First-principles data

Calculations on tetragonal LaSCl (lanthanum sulfochloride) [P4/nmm, #129] with PBEsol yield a ρ<sub>calc</sub> of 5.009 g/cm³, an avg. NN distance r<sub>NN</sub> of 2.869 Å, a unit cell dimension a of 4.250 Å, a length of lattice vector c of 7.578 Å and a mean La–neighbor distance (9 nearest neighbors) of 2.991 Å. When LaSCl (orthorhombic, α-CeSI type, Pbca) is measured, the density is 4.16 g/cm³ (X-ray density, X-ray powder diffraction).

With PBEsol, we obtain for orthorhombic Zr<sub>2</sub>SnPt [Amm2, #38] (3 + 3 superlattice) a ρ<sub>calc</sub> of 9.975 g/cm³, an avg. NN distance r<sub>NN</sub> of 2.770 Å, a unit cell dimension a of 12.67 Å, a lattice parameter b of 3.713 Å, a length of lattice vector c of 10.54 Å and a mean Sn–neighbor distance (9 nearest neighbors) of 2.962 Å.

With r²SCAN, we obtain for orthorhombic ordered TaMo<sub>1.5</sub>W<sub>1.5</sub> [Pmmn, #59] (2 + 2 superlattice) a ρ<sub>calc</sub> of 15.30 g/cm³, an avg. NN distance r<sub>NN</sub> of 2.745 Å, a unit cell dimension a of 4.512 Å, a lattice parameter b of 9.042 Å, a length of lattice vector c of 6.389 Å and a mean W–neighbor distance (8 nearest neighbors) of 2.764 Å.

Calculations on rhombohedral Li<sub>2</sub>Lu<sub>2</sub>Pd<sub>2</sub>SiGe [R3m, #160] (1 + 1 superlattice) with HSE06 yield a ρ<sub>calc</sub> of 8.661 g/cm³, an avg. NN distance r<sub>NN</sub> of 2.739 Å, a unit cell dimension a of 4.512 Å, a length of lattice vector c of 22.09 Å, a mean Ge–neighbor distance (8 nearest neighbors) of 2.775 Å and a mean Si–neighbor distance (8 nearest neighbors) of 2.751 Å.